Calculated properties

Formula; Space group; Functional; Formation energy [eV/atom]
CaLi₂C; R-3m; r2SCAN; 0.41